{"formula": "Sn3Si2GeN8", "sg": "Cm", "case": "at 5 GPa", "xc": "r2SCAN", "reciprocal of the direction-averaged inverse hole effective mass [m_e]": 0.708}
{"formula": "calcium manganite", "sg": "Cmcm", "xc": "PBEsol+U", "remark": "doubtful", "reciprocal of the direction-averaged inverse hole effective mass [m_e]": 4.118}
{"formula": "carbon dioxide", "sg": "Pbcn", "case": "at p = 3 GPa", "xc": "r²SCAN+rVV10", "remark": "doubtful", "reciprocal of the direction-averaged inverse hole effective mass [m_e]": 2.186}
{"formula": "Cd₂HfTiO₆", "sg": "R3", "xc": "N12", "remark": "doubtful", "reciprocal of the direction-averaged inverse hole effective mass [m_e]": 1.417}
{"formula": "Bi₃O₄I", "sg": "P4/mmm", "xc": "LAK", "reciprocal of the direction-averaged inverse hole effective mass [m_e]": 0.791}
{"formula": "zircon-type ytterbium arsenate", "case": "+3% [001] uniaxial strain", "xc": "HSE06", "remark": "doubtful", "reciprocal of the direction-averaged inverse hole effective mass [m_e]": 2.503}
{"formula": "lithium selenide", "sg": "Pn-3m", "xc": "r2SCAN", "reciprocal of the direction-averaged inverse hole effective mass [m_e]": 3.066}
{"formula": "2H-barium nickelate", "xc": "PBEsol", "reciprocal of the direction-averaged inverse hole effective mass [m_e]": 2.002}
{"formula": "Cs₃NaAu₂Sb₂", "sg": "Pm", "xc": "PBEsol+D3", "remark": "doubtful", "reciprocal of the direction-averaged inverse hole effective mass [m_e]": 1.270}
{"formula": "Li₂CdSiSe₃Te", "sg": "Cm", "xc": "PBEsol+U", "reciprocal of the direction-averaged inverse hole effective mass [m_e]": 0.909}
{"formula": "C₄H₈N₂O₃", "sg": "P2₁", "case": "at p = 2 GPa", "xc": "SCAN", "reciprocal of the direction-averaged inverse hole effective mass [m_e]": 2.186}
{"formula": "tetragonal CaTiO3", "sg": "I4/mcm", "xc": "TASK", "remark": "doubtful", "reciprocal of the direction-averaged inverse hole effective mass [m_e]": 1.917}